First-principles data

crystal	symmetry	case	functional	result	measured
Mg4RhPt	I422	spin-orbit: if heavy	the Boltzmann equation for a metal (on r2SCAN's electron-phonon coupling, with PBEsol's spin-orbit correction)	r2SCAN electron-phonon resistivity at 300 K, SOC-corrected where applicable 6.67 μΩ-cm; r2SCAN electron-phonon resistivity at 300 K in the lowest-resistivity direction, including any SOC correction 5.35 μΩ-cm; ρ_max/ρ_min over directions (r2SCAN, SOC-corrected where applicable) 2.48; electron λ_mfp (300 K, r2SCAN, any SOC correction applied) 22.2 nm; Drude scattering time τ at 300 K 23.2 fs; ρ(300 K) for 8 nm × 8 nm wire (r2SCAN, SOC-corrected where applicable) 22.7 μΩ-cm	-
Cu3Sn	P63/mmc	-	r²SCAN	net magnetic moment μ 0.00 μB per atom	-
La2Be2SiO7	P-421m	-	r2SCAN, quasi-harmonic to first order	r²SCAN linear thermal expansion coefficient α_c at 300 K 5.7 10⁻⁶/K	-
Ta8O	I4/mmm	(112) surface	r²SCAN	E_surf 2.79 J m⁻²	-
Sr2OsMoO6	P21/c	-	r2SCAN+U	net magnetic moment μ 0.00 μB per atom	-
HfZr3N4	P-3m1	(10-12) surface	r²SCAN	E_vac − E_F 3.56 eV	-
CuScSe2	P-3m1	-	r2SCAN+rVV10	density 5.28 g/cm3; E_coh per atom 4.65 eV/atom	CuScSe2 (trigonal, P-3): density 5.39 g/cm³ (X-ray)
Li3Ti3V2Co5Ge5	Imm2	-	HSE	calculated minimum direct energy gap 1.62 eV	-
Na3MgN	P4/nmm	-	r²SCAN	shear modulus G 13 GPa; Young modulus 31 GPa	-
K4Sr28Sn11Bi28	P23	temperature: 100	r2SCAN+rVV10	LTC in the direction of easiest heat flow at 100 K from the phonon Boltzmann equation at the r2SCAN level 0.61 W/(m K); directionally averaged lattice thermal conductivity κ_l at 100 K for a monoisotopic composition (Peierls–Boltzmann equation, r2SCAN) 0.61 W/(m K); relative weight of four-phonon processes in the scattering of heat-conducting phonons at 100 K (r2SCAN Boltzmann transport) 2.6 %; mean free path above which phonons carry half of the heat at 100 K (Boltzmann transport, r²SCAN) 71.8 nm; lattice thermal conductivity along the a axis at 100 K from the Boltzmann transport equation with r2SCAN 0.61 W/(m K); BTE-calculated b-direction phonon thermal conductivity κ_ph at 100 K in r2SCAN 0.61 W/(m K)	-
Nb2MoTcB6	Amm2	(017) surface	r²SCAN	E_surf 2.35 J m⁻²	-
LaNb3O8	Pmma	-	r²SCAN	maximum local moment m_max 0.32 μ_B; magnetization 0.00 T; modulus of the electron spin polarization P(E_F) 0.00 %; energy of the lowest non-ferromagnetic order relative to the ferromagnetic state -26 meV per magnetic atom	-
Sc7O2N5	P-1	-	r²SCAN	formation enthalpy -2.55 eV/atom	-
HfWCo2Si2	P-4m2	-	r²SCAN	bulk modulus K 207 GPa	-
CoNiPt	P3112	-	r²SCAN	volume per atom 12.4 Å3/atom	-
AgCu2TaTeSe3	Cm	-	r²SCAN	bulk modulus K 31 GPa	-